Ba1 Ca1 Hg1 Te3 in #63
functional: r2SCAN+rVV10
net spin moment: 0.0 μB/atom

Be1 O3 Sr2 in #15
functional: DFT (r2SCAN)
net spin moment: 0.0 μB/atom

Ca2 Ge2 Ru1 in #12
functional: r2SCANh
net spin moment: 0.0 μB/atom

Fe1 O1 in #15
functional: r2SCANh
net spin moment: 0.0 μB/atom

Al16 Cd1 Pb7 Te32 in #97
functional: HSEsol
net spin moment: 0.0 μB/atom

Ag2 Bi1 K1 S3 in #2
functional: r2SCAN+rVV10
net spin moment: 0.0 μB/atom

BaCu2Ga2 in C2/c
functional: DFT (r2SCAN)
net spin moment: 0.0 μB/atom

C1 Ta1 V2 in #194
functional: DFT (r2SCAN)
net spin moment: 0.0 μB/atom

Bi2SnS4 in R-3m
functional: r2SCAN+rVV10
net spin moment: 0.0 μB/atom

C3 N6 Y2 in #167
functional: r2SCAN+rVV10
net spin moment: 0.0 μB/atom

Ba7 Ca1 N24 W8 in #1
functional: hybrid DFT (HSE06)
net spin moment: 0.0 μB/atom

Ce1 Ir1 Si1 in #198
functional: DFT (r2SCAN)
remark: the magnetic order is undecided
net spin moment: 0.0 μB/atom

As1 Se1 Te1 in #12
functional: DFT (r2SCAN)
net spin moment: 0.0 μB/atom

Nb1 Ni1 P1 in #62
functional: DFT (r2SCAN)
net spin moment: 0.0 μB/atom

Sr7CoRh8Te8O48 in P1
functional: hybrid DFT (HSE06)
remark: the magnetic order is undecided
net spin moment: 0.2 μB/atom

B2 RuAl in #221
functional: DFT (r2SCAN)
net spin moment: 0.0 μB/atom